First-principles data

CH3O/Mo(321), A = 1.11 nm² by RPBE//rev-vdW-DF2 => adsorbate formation energy, averaged over all adsorbates at 0.9/nm², with respect to CH4(g), H2O(g) and H2(g) -0.18 eV, adsorbate formation energy, averaged over all adsorbates at 3.6/nm², with respect to CH4(g), H2O(g) and H2(g) -0.12 eV, adsorbate formation energy, averaged over all adsorbates at 5.4/nm², with respect to CH4(g), H2O(g) and H2(g) -0.01 eV, adsorbate formation energy, averaged over all adsorbates at 8.1/nm², with respect to CH4(g), H2O(g) and H2(g) 0.35 eV, adsorbate formation energy, averaged over all adsorbates at 9.0/nm², with respect to CH4(g), H2O(g) and H2(g) 0.51 eV, adsorbate formation energy, averaged over all adsorbates at 10.8/nm², with respect to CH4(g), H2O(g) and H2(g) 0.87 eV
Br adatom layer on HfN(100) terminated by both Hf and N atoms, A = 1.03 nm² by r2SCAN+rVV10//rev-vdW-DF2 (remark: not checked against measurements; the program warned about an electronic state) => adsorbate formation energy averaged over the layer, 8.8 nm⁻², with the chemical potential set by Br2(g) -2.83 eV
an adlayer of CH3O on Si-terminated PtSi(011) (axes b < a < c), 1.58 nm² cell by RPBE//rev-vdW-DF2 (remark: not checked against measurements; the surface itself rearranges; may be far too high, as forms that rebuild the surface were set aside) => adsorbate formation energy, averaged over all adsorbates at 7.6/nm², with respect to CH4(g), H2O(g) and H2(g) 0.70 eV, adsorbate formation energy, averaged over all adsorbates at 10.1/nm², with respect to CH4(g), H2O(g) and H2(g) 1.22 eV, adsorbate formation energy, averaged over all adsorbates at 10.8/nm², with respect to CH4(g), H2O(g) and H2(g) 1.38 eV
carbon adatom layer on the aluminum-terminated (001) surface of θ-CuAl2, A = 1.46 nm² by RPBE//rev-vdW-DF2 (remark: not checked against measurements; the surface itself rearranges; lies above a mixture of thinner and denser layers in rev-vdW-DF2) => mean energy of formation per adsorbate from CH4(g) and H2(g) at 5.5 per nm² 2.28 eV
an adlayer of EtCp on Ir(111), 1.03 nm² cell by r2SCAN+rVV10//rev-vdW-DF2 (remark: not checked against measurements) => mean energy of formation per adsorbate from CH4(g) and H2(g) at 1.0 per nm² 5.16 eV, mean energy of formation per adsorbate from CH4(g) and H2(g) at 1.9 per nm² 5.38 eV, mean energy of formation per adsorbate from CH4(g) and H2(g) at 2.9 per nm² 5.69 eV
an adlayer of EtCp on Rh(111), 1.57 nm² cell by rev-vdW-DF2 (remark: not checked against measurements) => mean energy of formation per adsorbate from CH4(g) and H2(g) at 0.6 per nm² 4.52 eV, mean energy of formation per adsorbate from CH4(g) and H2(g) at 1.3 per nm² 4.59 eV, mean energy of formation per adsorbate from CH4(g) and H2(g) at 1.9 per nm² 4.65 eV, mean energy of formation per adsorbate from CH4(g) and H2(g) at 2.5 per nm² 4.73 eV, mean energy of formation per adsorbate from CH4(g) and H2(g) at 3.2 per nm² 5.36 eV
an adlayer of atomic H on N/Ti-terminated TiN(100), 1.07 nm² cell by r2SCAN+rVV10//rev-vdW-DF2 (remark: not checked against measurements) => adsorbate formation energy averaged over the layer, 0.9 nm⁻², with the chemical potential set by H2(g) 0.09 eV, adsorbate formation energy averaged over the layer, 3.7 nm⁻², with the chemical potential set by H2(g) 0.25 eV, adsorbate formation energy averaged over the layer, 5.6 nm⁻², with the chemical potential set by H2(g) 0.27 eV, adsorbate formation energy averaged over the layer, 9.3 nm⁻², with the chemical potential set by H2(g) 0.28 eV, adsorbate formation energy averaged over the layer, 11.2 nm⁻², with the chemical potential set by H2(g) 0.33 eV
NH2/Cu(111), A = 0.9 nm² by rev-vdW-DF2 (remark: lies above a mixture of thinner and denser layers in rev-vdW-DF2) => mean energy of formation per adsorbate from NH3(g) and H2(g) at 10.0 per nm² 0.24 eV